Calculated properties

At the linear response in PBEsol level, CaCuSi (space group P-6m2, no. 187) shows an electron-phonon coupling parameter λ_el-ph of 0.67.